First-principles data

| compound | symmetry | theory | average nearest-neighbor distance at the 10-coordinate K site [angstrom] |
|---|---|---|---|
| K1 O3 | P2_1 | r²SCAN | 2.906 |